DFT results

At the DFT-r2SCAN level, Al₃Te₅ [P1̄] shows a formation energy of -0.4 eV/atom.

At the DFT-r2SCAN level, TiGe [Cmcm] shows a formation energy of -0.6 eV/atom.

According to r2SCAN+rVV10, Pb₄SnSe₅ [I4/m] has a formation energy of -0.6 eV/atom.

According to DFT-r2SCAN, CaGa₂AlON₃ [P3m1] has a formation energy of -1.5 eV/atom.